Computed values

[HSE] Rh3Ir3Sc2B4 (P2/m, no. 10), iron substitutional on iridium (Fe_{Ir}) (site 1 of 2), 1 in 6: D(E) averaged from about 0.4 eV below to about 0.4 eV above E_F = 0.184 states/eV per atom
[r²SCAN+D4] GaZnAg6 (P4/mmm, no. 123), neutral vacant zinc site (Va_{Zn}), 32-atom cell: D(E) averaged from about 0.4 eV below to about 0.4 eV above E_F = 0.283 states/eV per atom
[N12] Al13Ba7 (P-3m1, no. 164), strontium substitutional on barium (Sr_{Ba}) (site 2 of 4), 1 in 14: D(E) averaged from about 0.4 eV below to about 0.4 eV above E_F = 0.480 states/eV per atom
[AM05] SnCu2SrSb2 (P-3m1, no. 164), tellurium substitutional on antimony (Te_{Sb}), 1 in 8: D(E) averaged from about 0.4 eV below to about 0.4 eV above E_F = 0.221 states/eV per atom
[rSCAN] IrO2 (P42/mnm), Zr substituting for Ir, 1 in 8: D(E) averaged from about 0.4 eV below to about 0.4 eV above E_F = 0.447 states/eV per atom
[r²SCAN] InAgCa2 (Fm-3m, no. 225), gold substitutional on silver (Au_{Ag}), 1 in 8: D(E) averaged from about 0.4 eV below to about 0.4 eV above E_F = 0.589 states/eV per atom
[HSE03] Pd5VAs (P4/mmm, no. 123), tin substitutional on arsenic (Sn_{As}), 1 in 4: D(E) averaged from about 0.4 eV below to about 0.4 eV above E_F = 0.251 states/eV per atom, spin polarization near the Fermi level = 33.93 %, net spin magnetic moment per cell = 8.055 Bohr magnetons, largest local magnetic moment (spin contribution) = 2.002 Bohr magnetons
[HSE] ZrPtIn5 (P4/mmm), Fe substituting for Pt, 1 in 4: D(E) averaged from about 0.4 eV below to about 0.4 eV above E_F = 0.372 states/eV per atom, spin polarization near the Fermi level = -1.16 %, largest local magnetic moment (spin contribution) = 2.727 Bohr magnetons
[HSE] Co4AsSb3 (Pmm2), Ga substituting for Sb (site 2 of 3), 1 in 12: D(E) averaged from about 0.4 eV below to about 0.4 eV above E_F = 0.449 states/eV per atom
[AM05] Cu3Pt2 (P4/mmm, no. 123): D(E) averaged from about 0.4 eV below to about 0.4 eV above E_F = 0.802 states/eV per atom
[r²SCAN] IrTiGe (Pnma, no. 62), neutral interstitial carbon atom (C_{i}), 24-atom cell: D(E) averaged from about 0.4 eV below to about 0.4 eV above E_F = 0.568 states/eV per atom
[GGA-PBEsol] Nb5Te4 (I4/m), W substituting for Nb (7-fold site), 1 in 15: D(E) averaged from about 0.4 eV below to about 0.4 eV above E_F = 0.643 states/eV per atom
[HSE] WPt2Ni2 (C2/m), neutral W vacancy, 30-atom cell: D(E) averaged from about 0.4 eV below to about 0.4 eV above E_F = 0.632 states/eV per atom
[r²SCAN] IrSc2 (Fd-3m, no. 227), tungsten substitutional on scandium (W_{Sc}) (6-fold site), 1 in 16: D(E) averaged from about 0.4 eV below to about 0.4 eV above E_F = 0.758 states/eV per atom
[MS1] platinum sesquisulfide (R-3m, no. 166): D(E) averaged from about 0.4 eV below to about 0.4 eV above E_F = 0.215 states/eV per atom
[r²SCAN+D3(BJ)] TiWHf2O8 (C2, no. 5), neutral vacant hafnium site (Va_{Hf}), 36-atom cell (remark: doubtful: the average over energy may be far from the value at the Fermi level itself, and can even change the other way): D(E) averaged from about 0.4 eV below to about 0.4 eV above E_F = 0.180 states/eV per atom
[optB88-vdW] AuCo2Se4 (I41/amd, no. 141), chlorine substitutional on selenium (Cl_{Se}), 1 in 16: D(E) averaged from about 0.4 eV below to about 0.4 eV above E_F = 0.423 states/eV per atom
[HSE03] Mo3V3B4 (C2, no. 5), chromium substitutional on vanadium (Cr_{V}) (6-fold site), 1 in 9: D(E) averaged from about 0.4 eV below to about 0.4 eV above E_F = 0.366 states/eV per atom
[GGA-PBEsol] CrTi2Zr2N5 (R3m, no. 160): D(E) averaged from about 0.4 eV below to about 0.4 eV above E_F = 0.368 states/eV per atom, spin polarization near the Fermi level = -4.10 %, largest local magnetic moment (spin contribution) = 1.907 Bohr magnetons
[GGA-PBEsol] ferrite (elemental iron), substitutional scandium impurity (Sc_{Fe}), 1 in 32: D(E) averaged from about 0.4 eV below to about 0.4 eV above E_F = 0.949 states/eV per atom, spin polarization near the Fermi level = 29.35 %, net spin magnetic moment per cell = 65.95 Bohr magnetons, largest local magnetic moment (spin contribution) = 2.235 Bohr magnetons
[GGA-PBEsol] L12 Pt3V, aluminum substitutional on vanadium (Al_{V}), 1 in 8: D(E) averaged from about 0.4 eV below to about 0.4 eV above E_F = 0.953 states/eV per atom, spin polarization near the Fermi level = 60.78 %, net spin magnetic moment per cell = 8.023 Bohr magnetons, largest local magnetic moment (spin contribution) = 1.406 Bohr magnetons
[MVS] Al4Nb7TiC4 (P3m1, no. 156), molybdenum substitutional on niobium (Mo_{Nb}) (site 3 of 7), 14.3% Mo: D(E) averaged from about 0.4 eV below to about 0.4 eV above E_F = 0.366 states/eV per atom
[r²SCAN] Mo3S3Br (R-3, no. 148), neutral bromine on the molybdenum site (Br_{Mo}), 28-atom cell: D(E) averaged from about 0.4 eV below to about 0.4 eV above E_F = 0.419 states/eV per atom
[r²SCAN] Ga2PtCo2IrMn2 (P-4m2, no. 115), neutral gallium on the manganese site (Ga_{Mn}), 32-atom cell: D(E) averaged from about 0.4 eV below to about 0.4 eV above E_F = 0.409 states/eV per atom, spin polarization near the Fermi level = 11.01 %, net spin magnetic moment per cell = 35.15 Bohr magnetons, largest local magnetic moment (spin contribution) = 3.608 Bohr magnetons